Computed values

Q: What does DFT-r2SCAN give for SnTe (Pnma) (-3% (100) biaxial strain)?
A: The density of states within about 0.2 eV of the Fermi level is 0.058 states/eV per atom.